DFT results

| crystal | space group | case | functional | result | experiment |
|---|---|---|---|---|---|
| Co5Mg | P-62m | - | PBEsol | density 7.839 g/cm³; mean distance to the nearest neighbour 2.462 Å; lattice constant a 4.381 Å; lattice constant c 4.064 Å; mean distance from the Co site to its 12 nearest neighbours 2.512 Å | - |
| zinc-blende BP | F-43m | -0.8% uniaxial strain along [001] | HSE06 | density 3.013 g/cm³; mean distance to the nearest neighbour 1.956 Å; shortest distance from P to its first shell of neighbours 1.956 Å; longest distance from P to its first shell of neighbours 1.956 Å; mean transverse strain 0.145 % | unstrained BP (cubic, F-43m): density 2.97 g/cm³ (theoretical density) |
| CTi3 | Cmcm | - | r2SCAN | density 4.843 g/cm³; mean distance to the nearest neighbour 2.234 Å; lattice constant a 3.053 Å; lattice constant b 9.781 Å; lattice constant c 7.148 Å; mean distance from the Ti site to its first shell of neighbours 2.711 Å | - |
| AlC2Ti | P4/mmm | - | r2SCAN | density 4.117 g/cm³; mean distance to the nearest neighbour 2.147 Å; lattice constant a 3.037 Å; lattice constant c 4.323 Å; mean distance from the Ti site to its 6 nearest neighbours 2.152 Å | - |
| Al2B2GaInSb6 | Cm | - | r2SCAN | density 5.177 g/cm³; mean distance to the nearest neighbour 2.493 Å; lattice constant a 22.13 Å; lattice constant b 4.184 Å; lattice constant c 7.268 Å; β of the conventional cell 109.2 ° | - |
| InV2 | I4/mmm | - | r2SCAN | density 7.535 g/cm³; mean distance to the nearest neighbour 2.629 Å; lattice constant a 3.189 Å; lattice constant c 9.392 Å; mean distance from the In site to its 14 nearest neighbours 2.975 Å | - |
| AgAuZr2 | P4/mmm | - | PBEsol | density 10.64 g/cm³; mean distance to the nearest neighbour 2.964 Å; lattice constant a 3.042 Å; lattice constant c 8.223 Å; mean distance from the Ag site to its 12 nearest neighbours 3.013 Å | - |
| AlGa3S4Se4Sr2 | Pm | - | r2SCAN | density 3.972 g/cm³; mean distance to the nearest neighbour 2.442 Å; lattice constant a 6.148 Å; lattice constant b 10.83 Å; lattice constant c 6.185 Å; β of the conventional cell 119.7 ° | - |